DFT results

When Li₈PbO₆ (R3̄) (biaxially strained by -2% in the (112̄0) plane) is calculated with MACE-MPA-0 (machine-learned potential), the strain energy per atom is 3.844 meV per atom and the mean biaxial stress (tension positive) is -3.301 GPa.